Calculated properties

We ran DFT (LDA) on monoclinic ZrO₂, space group P21/c, doped with barium (3.12% of cation sites) and containing 1.56% compensating oxygen vacancies (+2% biaxial strain relative to the polar phase's (111) plane, lowest-energy orientation for this phase, one Zr₃₁BaO₆₃ SQS cell) (remark: not checked against measurements) and found that its pseudocubic short-axis length is 4.934 Å, its bpc (apc ≤ bpc ≤ cpc) is 5.095 Å and its long-axis lattice parameter of the pseudocubic cell is 5.307 Å. We ran DFT-r2SCAN on the Si_N–Oᵢ complex in β-Si₃N₄ (P6₃/m) (net charge -3, at the N lattice position having 3 Si atoms 1.73 to 1.74 Å away) (remark: such values missed their lab check; the frozen core may make Si's shifts 10 to 20% too large) and found that its Si 2p XPS binding energy shift from the pristine host (initial-state approximation, one atom 1.4 Å away from the defect center) is -5.68 eV, its silicon 2p initial-state core-level shift (CLS) in binding energy with respect to the pristine crystal, for the one atom with the lower value among 2 inequivalent types 1.6 Å from the center of the defect is -2.14 eV, its initial-state ΔEB(Si 2p) w.r.t. perfect crystal (one atom at r = 1.6 Å from defect center, higher-valued of 2 site types at this r) is -2.03 eV, its Si 2p XPS binding energy shift from the pristine host (initial-state approximation, one atom 2.0 Å away from the defect center) is -2.36 eV, its Si 2p XPS binding energy shift from the pristine host (initial-state approximation, one atom 3.0 Å away from the defect center) is -1.29 eV and its Si 2p XPS binding energy shift from the pristine host (initial-state approximation, one atom 3.2 Å away from the defect center) is -1.42 eV. We ran r2SCAN on r2SCAN+rVV10 geometries on a C atom (bonded to H, C and S, and to Ru of the surface) of intact adsorbed thiophene on (2×2)-O_hcp/Ru(0001) at θ_O = 0.25 (surface coverage 0.99 nm⁻²) (remark: partly dissociated, with a bond stretched by over 18%; a bond of the surface opens) and found that its net Bader charge of the carbon atom in the ground state is -0.26 e, its C Bader charge (core-hole state, incl. hole charge) is -1.13 e and its change in adsorbate Bader electron population from the ground state to the core-hole state (overestimates electron transfer) is 0.84. We ran r2SCAN-D4//ωB97X-D3(BJ) on the gas-phase reaction HfCp2Cl2 + SiF(OH)(OSiH3)2 → Hf(OSiF(OSiH3)2)CpCl2 + CpH (second reactant: a molecular model of a silanol beside a fluoride; surface modeled: silica) (remark: not checked against measurements) and found that its Δ‡H at 298 K (singlet PES, referenced to separated reactants) is 24.2 kJ mol⁻¹. When the band of the Si-H stretch of SiH bonded to three Si (one mode per cell) at the reacting site after the step SiH4(g) → SiH3* + H* (at two bonded surface atoms (bare Si and bare Si)) on otherwise H-covered Si(110) (1.3 nm² cell) is calculated with rev-vdW-DF2 (remark: not checked against measurements; the product may have lower forms), the IIR per cell (E ⊥ surface) is 6.5 km/mol. When Mg on C's site in 3C-SiC (F-43m) (charge +4, Mg relaxed off the site, like an interstitial beside a vacancy) is calculated with DFT-PBEsol (remark: from a small supercell, whose images affect the defect strongly), the interatomic distance from Mg to each of its 3 nearest C among the neighbours of Mg and of its original site is 2.15 Å, the longitudinal force constant between Mg and each of the 3 nearest C atoms neighboring it or its starting site is 4.5 eV/Å², the interatomic distance from Mg to each of its 3 nearest Si among the neighbours of Mg and of its original site is 2.37 Å, the longitudinal force constant between Mg and each of the 3 nearest Si atoms neighboring it or its starting site is 8.6 eV/Å², the d(Mg–Si) for the 4th closest Si atom among the neighbours of Mg and of its initial site is 3.22 Å and the radial force constant for the 4th shortest Mg–Si contact (counting Si atoms neighbouring Mg or its unrelaxed site) is 0.2 eV/Å². When randomly placed Cl atoms on C sites in WC (P-6m2) (11.8 per 100 lattice sites, or 24% of the C sites) is calculated with DFT-PBEsol, the root-mean-square displacement of atoms from their ideal lattice positions is 0.17 Å and the largest principal strain against the perfect crystal at equal volume (in any cell, uncertain by up to 2 points) is 1.2 %. We ran r2SCAN+rVV10 on the reaction HfCp2Me2 → Hf(C5H5)2Me* + Me* (HfCp2Me2 = bis(cyclopentadienyl)dimethylhafnium) on amorphous HfO2 with 6.7 OH per nm² (1.19 nm² cell) (remark: one patch of a glass that a learned potential made) and found that its Hf–O separation at the saddle point for the bond that forms is 2.34 Å, its C–Hf separation at the saddle point for the bond that forms is 2.52 Å, its dTS(Hf–C) of the bond cleaved in the reaction is 2.72 Å and its lower bound on the magnitude of the imaginary vibrational frequency at the transition state is 341 cm^-1. When Ag₅Sr (P6/mmm) is calculated with RPBE + Boltzmann transport (remark: the same calculation in r2SCAN missed its lab check), the ρph along the a axis at 673 K is 26.7 μΩ-cm, the electrical resistivity due to phonon scattering at 673 K, current along c is 11.3 μΩ-cm and the orientationally averaged phonon-limited resistivity at 673 K is 18.3 μΩ-cm. When the reaction Hf(NMe2)4 → C8H23HfN4* + H* (by C-H scission; Hf(NMe2)4 = tetrakis(dimethylamido)hafnium) at a full inhibitor layer of pyrrole (bound by pyrrole → C4H4N* + ½ H2; 4.7 per nm²), less one molecule per cell, on clean (110) surface of tungsten (surface cell area 1.48 nm²) is calculated with r2SCAN+rVV10 (remark: not checked against measurements), the apparent barrier (transition state vs. separated reactants) is -0.39 eV, the ΔE‡ (from the adsorbed state) is 0.80 eV, the TS energy on the inhibited surface relative to that on the uninhibited surface, each at its best site is 3.23 eV and the energy of the adsorbed products relative to the separated reactants is -0.70 eV. When Re_Zr in baddeleyite (ZrO₂) (total magnetic moment 2 μB for q = +1 and 3 μB for q = 0) is calculated with DFT-HSE06 (remark: a lower electronic state was found; the host also self-traps holes; such barriers missed their lab check, and real ones can be far lower), the Marcus barrier for hole capture in charge state 0 is 0.34 eV. When the reaction AsH2C(CH3)3(g) → AsHC(CH3)3* + H* (dissociative adsorption) at neighbouring atoms of two dimers in one row (bare Ge and bare Ge) on 2×1-reconstructed clean Si(001) (2.36 nm² supercell) is calculated with r2SCAN+rVV10 (remark: not checked against measurements), the precursor-state adsorption energy before reaction (negative = bound) is -1.34 eV. When the 19.1° [111] asymmetric tilt grain boundary (1̄ 5 4̄)/(1̄ 2 1̄) in fcc Ir is calculated with PBEsol + Landauer transport (remark: the same calculation in r2SCAN missed its lab check), the area-normalized resistance is 0.594 fΩ m², the mean electron reflection probability for incidence from the (1̄ 5 4̄) grain is 54.6 %, the mean electron reflection probability for incidence from the (1̄ 2 1̄) grain is 54.3 % and the Landauer conductance per unit area is 0.9164 ×10¹⁵ S/m². When Na_Mg in MgO (Fm3̄m) (defect charge of -1) is calculated with DFT-HSE06, the distance between Na and its 6 nearest O neighbours is 2.21 Å and the Na–O bond-stretching stiffness for each of the 6 O atoms closest to Na is 2.6 eV/Å². We ran harmonic transition-state theory on RPBE//rev-vdW-DF2 on the reaction Al(EtCp)Cl* → Al(EtCp)* + Cl* on Al/Co-terminated CoAl(110) (remark: the barrier may be too low, as DFT didn't follow the whole path) and found that its log10 of the forward rate coefficient in s⁻¹ at 200 °C is -0.5, its log10 of the forward rate coefficient in s⁻¹ at 300 °C is 1.8, its log10 of the forward rate coefficient in s⁻¹ at 400 °C is 3.3 and its log10 of the reverse rate constant in s⁻¹ at 300 °C, per site at unit coverages is -0.9. We ran PBE0-D3(BJ)//ωB97X-D3(BJ) on the gas-phase dissociative ionization e⁻ + Si(tBu)F2 → Si(tBu)F + F⁺ + 2 e⁻ (remark: not checked against measurements) and found that its 0 K thermochemical threshold energy is 22.69 eV.